Calculations on a bilayer of PtSSe (S-Pt-Se from the bottom) on GaS in AbbA BaC stacking (sites lettered from the bottom, anions in capitals, strained to a common lattice) with rev-vdW-DF2 (remark: not checked against measurements) yield an out-of-plane potential difference (top minus bottom, in vacuum) of 586.7 mV, an interlayer shear frequency ω_S in the rigid-layer model of 14.7 cm^-1 and an out-of-plane rigid-layer mode frequency of 30.0 cm^-1.